YPtCl7 (R3); r²SCAN+rVV10; exfoliation energy (E_exf) 10.1 meV Å⁻²
K2AgAuS2 (Pmma, No. 51); DFT-HSE06; theoretical VBM–CBM gap 3.05 eV
KCuS (P4/nmm, No. 129); DFT-r2SCAN; net spin moment 0.00 Bohr magnetons per atom
Li4Zn2Al4Si5 (I-4); DFT-r2SCAN; net spin moment 0.00 Bohr magnetons per atom
Ni2CuAl5 (R3m, No. 160); DFT-r2SCAN; crystallographic density Dx 4.55 g/cm3; crystal binding energy relative to isolated atoms 4.35 eV/atom; total DOS at the Fermi energy 0.29 per eV per atom
Na3Fe(CO3)(PO4) (P21/m); r²SCAN+U; crystallographic density Dx 3.07 g/cm3; energy relative to the most stable decomposition products -16 meV/atom [measured: density 2.95 g/cm³ (bonshtedtite, specific gravity)]
Mn6Au2Sn (P4/mmm, No. 123); DFT-r2SCAN; ΔHf -0.19 eV/atom
Pd2MnIn (I4/mmm, No. 139); DFT-PBE; mean atomic volume 16.5 Å³ per atom